Calculated properties

scalar-relativistic Hartree-Fock run on two-atom system of uncharged Al and Cd in free space, most stable electronic state found, E = 0 for the dissociated atoms (remark: not checked against measurements) finished: pair potential V(r) at r = 1.8 Å = 5.573 eV, pair potential V(r) at r = 2 Å = 3.020 eV, pair potential V(r) at r = 2.2 Å = 1.514 eV, pair potential V(r) at r = 2.4 Å = 0.729 eV, pair potential V(r) at r = 2.6 Å = 0.345 eV